First-principles data

1. elpasolite Cs₂KInF₆ (space group No. 225): DFT-r2SCAN formation enthalpy -3.02 eV/atom